formula & space group & theory & remark & energy of mixing from Rb and Na in the Im-3m structure [meV/atom] \\
\hline
RbNa$_5$ & P$\bar{3}$m1, No. 164 & TPSS & doubtful: it includes the strain energy of another functional's geometry & 33.89 \\
RbNa$_2$ & P$\bar{3}$m1, No. 164 & LDA & doubtful: it includes the strain energy of another functional's geometry & 41.98 \\